First-principles data

Crystal, Case, Method, Calculated band gap E_g [eV]
HfO2, "(001)-oriented slab, ≈10 Å thick, O → S substitution at the outermost O sites", DFT (PBEsol), 2.7